DFT results

MnFeB8 (P2/m, No. 10); MACE-MPA-0 (machine-learned potential); minimum optical phonon frequency ω_min at the Γ point (imaginary modes negative) 220.2 cm^-1
GaBP2 (P3m1, No. 156), -0.8% isotropic strain within the (0001) plane; PET-OMat-S (machine-learned potential); minimum optical phonon frequency ω_min at the Γ point (imaginary modes negative) 126.5 cm^-1
TiGeO4 (F-43m, No. 216), 4.5 GPa; BLYP; minimum optical phonon frequency ω_min at the Γ point (imaginary modes negative) -142.7 cm^-1
Ti3VO8 (Cm, No. 8); MACE-MPA-0 (machine-learned potential); minimum optical phonon frequency ω_min at the Γ point (imaginary modes negative) 82.29 cm^-1
cubic GaAs, -2% isotropic strain within the (110) plane; DFT (PBEsol); minimum optical phonon frequency ω_min at the Γ point (imaginary modes negative) 268.3 cm^-1
CaMgSc4Se8 (F-43m, No. 216); PET-OMat-S (machine-learned potential); minimum optical phonon frequency ω_min at the Γ point (imaginary modes negative) 59.43 cm^-1
Al2Rh (P4/mmm, No. 123); r2SCAN meta-GGA; minimum optical phonon frequency ω_min at the Γ point (imaginary modes negative) 181.2 cm^-1
In2AlAs2Sb (Imm2); DFT (PBEsol); minimum optical phonon frequency ω_min at the Γ point (imaginary modes negative) 43.47 cm^-1